First-principles data

(0 1 0)-oriented Ag2In surface in Pnma, no. 62, d_slab = 8.4 Å; r²SCAN; work function Φ: 4.19 eV
hafnium triselenide, point defect I(Se) (3-fold site) in a sheet, 1 of 48 replaced; vdW-DF3-opt2; work function Φ: 5.42 eV
MgYPt4Al2, (11-20) thin film, ~9 Å thick, indexed on the ordered crystal's axes, outermost Mg replaced by Cd; r²SCAN; work function Φ: 4.37 eV
(1 0 0)-oriented Nb4Ru5Ir surface in P-1, no. 2, d_slab = 8.9 Å; HSE06; work function Φ: 4.14 eV
(11-20)-oriented NbAuAl surface in P-6m2, no. 187, d_slab = 8.7 Å; r²SCAN+D3(BJ)+SOC (remark: doubtful: the smearing may have much effect on the result); work function Φ: 4.67 eV
(0 1 0)-oriented Sr2PtZn surface in P2_1/m, no. 11, d_slab = 8.8 Å; vdW-DF2; work function Φ: 3.24 eV
KZrTe2, (11-20) thin film, film thickness ~8 Å, plane indexed on the ordered lattice; HSE06; work function Φ: 3.38 eV
(1 0 0)-oriented VNi3 surface in Pmmn, no. 59, d_slab = 6.1 Å; HSE06; work function Φ: 4.91 eV
(0 1 0)-oriented La6BiSe5 surface in C2/m, no. 12, d_slab = 13.0 Å; r²SCAN; work function Φ: 2.22 eV
(0 0 1)-oriented Ta5Ru6Pt surface in Immm, no. 71, d_slab = 19.0 Å; r²SCAN+SOC; work function Φ: 4.73 eV
NbVMn2, (110) thin film, ~10 Å thick; rev-vdW-DF2; work function Φ: 4.78 eV
(11-20)-oriented TaRuGe surface in P-6m2, no. 187, d_slab = 4.3 Å; PBEsol; work function Φ: 4.63 eV
(1 1 0)-oriented TaPd surface in P4/nmm, no. 129, d_slab = 4.6 Å; r²SCAN; work function Φ: 4.29 eV
BaSnBi2 in Cmcm, (110) surface, 9.0 Å film; PBEsol; work function Φ: 2.83 eV
(1 1 0)-oriented LaScAl2 surface in P4/mmm, no. 123, d_slab = 10.0 Å; HSE06; work function Φ: 2.94 eV
(0 1 0)-oriented V5Ni surface in Cmmm, no. 65, d_slab = 18.1 Å; v2-sregTM; work function Φ: 4.85 eV
(1 1 0)-oriented La2RhPdGe4 surface in Amm2, no. 38, d_slab = 6.2 Å; PBEsol; work function Φ: 3.92 eV
(1 1 0)-oriented AuBi surface in Fm-3m, no. 225, d_slab = 6.2 Å; v2-sregTM (remark: doubtful: the k-mesh, or the interpolation on it, may be too coarse); work function Φ: 4.35 eV
(1 0 1)-oriented Y3AgZn2 surface in P4/mmm, no. 123, d_slab = 10.1 Å; HSE06; work function Φ: 3.31 eV
(1 0 0)-oriented Hf2NiZnN surface in P4/nmm, no. 129, d_slab = 10.2 Å; HSE12; work function Φ: 3.77 eV
Hf2Pt2InSb in I-42d, (110) surface, 8.9 Å film; r²SCAN; work function Φ: 4.29 eV
(1 0 0)-oriented YMn2PN surface in Cmcm, no. 63, d_slab = 5.4 Å; HSE06; work function Φ: 3.48 eV
Co2Se3 in R-3c, (0001) surface, 7.7 Å film; MS-PBEl; work function Φ: 5.24 eV
(0001)-oriented Pt2AuAg3 surface in P-3m1, no. 164, d_slab = 14.1 Å; GAM; work function Φ: 4.60 eV